Calculated properties

1. conversion of TiI4(g) + 2 SiHCl3(g) + 4 H2(g) into TiSi2(s) + 6 HCl(g) + 4 HI(g): ωB97M-V with measured sublimation enthalpies and rev-vdW-DF2's formation energy of the solid (remark: this method missed its lab check) enthalpy change of the reaction at 298 K 5.93 eV
2. the reaction Co(iPr-amd)2(g) + 2 SiH3N(CH3)2(g) → CoSi2(s) + 4 CH2CNCCH(g) + 2 CH3NCH2(g) + 15 H2(g), iPr-amd: N,N'-diisopropylacetamidinate: ωB97M-V with measured sublimation enthalpies and rev-vdW-DF2's formation energy of the solid (remark: this method missed its lab check) enthalpy change of the reaction at 298 K 22.83 eV
3. reaction Zn(C2H5)2(g) + 1/4 [CuCl]4(g) → Cu(s) + Zn(C2H5)Cl(g) + 1/2 C2H4(g) + 1/2 C2H6(g): ωB97M(2) with measured sublimation enthalpies (remark: the same calculation in ωB97M-V missed its lab check) enthalpy change of the reaction at 298 K -0.75 eV
4. reaction Ni(iPr-dad)2(g) + SiCl4(g) + 8 H2(g) → NiSi(s) + 4 CH3CHCH2(g) + 2 C2H4(g) + 4 HCl(g) + 4 NH3(g), iPr-dad: 1,4-diisopropyl-1,4-diazabutadiene: ωB97M(2) with measured sublimation enthalpies and rev-vdW-DF2's formation energy of the solid (remark: the same calculation in ωB97M-V missed its lab check) enthalpy change of the reaction at 298 K 2.00 eV
5. the reaction Ni(iPr-amd)2(g) + 1/2 [AlCl3]2(g) + 1/2 H2(g) → NiAl(s) + 2 CH3CH(CH3)NC(CH3)NC(CH3)CH3(g) + 3 HCl(g), iPr-amd: N,N'-diisopropylacetamidinate: ωB97M-V with measured sublimation enthalpies and rev-vdW-DF2's formation energy of the solid (remark: this method missed its lab check) enthalpy change of the reaction at 298 K 3.10 eV
6. reaction Ni(Me-amd)2(g) + BH3(g) → Ni(s) + BH2N(C(CH3)(NCH3))(CH3)(g) + HMe-amd(g), HMe-amd: N,N'-dimethylacetamidine, Me-amd: N,N'-dimethylacetamidinate: CCSD(T) with measured sublimation enthalpies enthalpy change of the reaction at 298 K -2.15 eV
7. reaction W(C6H6)2(g) + 15/2 O2(g) → W(s) + C6H6(g) + 6 CO2(g) + 3 H2O(g): ωB97M-V with measured sublimation enthalpies (remark: this method missed its lab check) enthalpy change of the reaction at 298 K -34.95 eV
8. reaction Ru(dmbd)(CO)3(g) + 5/4 CH3OH(g) → Ru(s) + 5/4 dmbd(g) + 3/2 CO2(g) + 5/4 HCHO(g), dmbd: 2,3-dimethylbutadiene: ωB97M-V with measured sublimation enthalpies (remark: this method missed its lab check) enthalpy change of the reaction at 298 K 0.02 eV
9. the reaction MoF5(g) + 13/2 Si2Cl6(g) → MoSi2(s) + 39/4 SiCl4(g) + 5/4 SiF4(g): ωB97M-V with measured sublimation enthalpies and rev-vdW-DF2's formation energy of the solid (remark: this method missed its lab check) enthalpy change of the reaction at 298 K -9.90 eV
10. reaction Co(Me-amd)2(g) + 7 CH3CH2OH(g) → Co(s) + 7 CH3CHO(g) + 2 N2(g) + 8 CH4(g), Me-amd: N,N'-dimethylacetamidinate: ωB97M(2) with measured sublimation enthalpies (remark: the same calculation in ωB97M-V missed its lab check) enthalpy change of the reaction at 298 K -2.62 eV
11. the reaction Sc(Me-amd)Cp2(g) + SiH4(g) → ScSi(s) + 5/2 CpH(g) + 3/2 HCN(g) + 13/4 H2(g) + 1/4 N2(g), Me-amd: N,N'-dimethylacetamidinate: ωB97M-V with measured sublimation enthalpies and rev-vdW-DF2's formation energy of the solid (remark: this method missed its lab check) enthalpy change of the reaction at 298 K 5.18 eV